Relaxed structures from a DFT study of InAlP2 (P-4m2) with Si on 12.5% of the In sites (1.4×10²¹ cm⁻³); ordered alloy, periodic array of neutral dopants, at the undoped r2SCAN lattice

They can include metastable forms, forms that only their symmetry keeps from distorting, and reference structures, such as a clean host or a free molecule. Many lattices were held, and may come from another functional.

A doped cell (Al8In7SiP16), relaxed in r2SCAN on the undoped crystal's lattice:
{"group": "I-42m", "cell": {"a": 11.36, "c": 11.388}, "sites": [["Al", "16j", 0.003, 0.2478, 0.7532], ["In", "2b", 0, 0, 0.5], ["In", "4c", 0, 0.5, 0], ["In", "8i", 0.2477, 0.2477, 0.9982], ["P", "8i", 0.114, 0.114, 0.1247], ["P", "8i", 0.1268, 0.1268, 0.6357], ["P", "16j", 0.1235, 0.3723, 0.3613], ["Si", "2a", 0, 0, 0]]}
